Off-center P on Ti's site in TiSi2 in Fddd (with a the shortest axis and c the longest) was studied in RPBE (remark: not checked against measurements), where its formation energy relative to that of P's most stable site (extreme Ti-rich limit, where a native defect costs no energy) equals 5.32 eV, its formation energy relative to that of P's most stable site (extreme Si-rich limit, where a native defect costs no energy) equals 0.28 eV and its formation energy relative to that of P's most stable site (chemical potentials midway between their two extremes) equals 2.80 eV.